DFT results

crystal; space group; case; functional; remark; upper limit of the stable charge-state range [e]; lowest value of q among the stable charge states [e]
MgZnO2; Pmc21; F on O's site, an ordered alloy, on the 2a site with 2 Mg + 2 Zn neighbours at a mean 1.98 Å; DD-RSH-CAM; this method missed its lab check; 1; 0.00